Calculated properties

formula	space group	method	WGP ER (λ = 365 nm) [dB]	optical transmission through the wire-grid polarizer (WGP) at 365 nm [%]
Ca₄Pd₅P₅	Cmcm, No. 63	Meep, on r2SCAN+rVV10	19.1	65
Sc₅SnTe₅	C2/m, No. 12	Meep, on r2SCAN+rVV10	22.9	66
Pa₂Co₆B	Fm3̄m, No. 225	Meep, on r2SCAN	46.9	60
LiTi₄N₅	I4/m, No. 87	Meep, on r2SCAN	17.2	72
Ti₂InC MAX phase	-	Meep, on r2SCAN	30.5	65
In	I4/mmm, No. 139	Meep, on r2SCAN	26.1	88
pyrite-type IrO₂	-	Meep, on r2SCAN	10.3	79
ZnInGeAs₃	I4̄2d, No. 122	Meep, on r2SCAN with the gap of HSE06	25.1	66